Computed values

We ran r²SCAN+rVV10 on the reaction Nb-O + CH3OH → Nb-OCH3 + H-O of one molecule with one Nb-O bond in amorphous phase of Nb$_2$O$_5$ (at one typical 2.05 Å bond of the attacked NbO7 unit, leaving O shared by 2 Nb with a bond angle of 110°, transition-state values) (remark: a learned potential made the glass; other bonds change too; the attacked bond doesn't fully break) and found that its imag. freq. (rest of host fixed) is 1016 cm^-1, its interatomic distance from the attacked Nb center to the leaving-group O is 2.09 Å, its d(Nb–O) between the attacked atom and the O from the molecule is 2.57 Å, its separation of the migrating hydrogen from the molecule-derived oxygen is 1.26 Å and its O···H distance (leaving atom to transferred atom) is 1.21 Å.